compound; symmetry; theory; remark; result
KNi5Sb2; R-3m; r2SCAN+rVV10; the magnetic order is undecided; "largest atomic moment 0.33 μB; magnetisation 0.07 T; size of the spin polarisation at Fermi level 14 %; lead of parallel spins over the best other order 0.0 meV per magnetic atom"
RbInH2; Cmcm; hybrid DFT (HSE06); -; energy of formation -0.18 eV per atom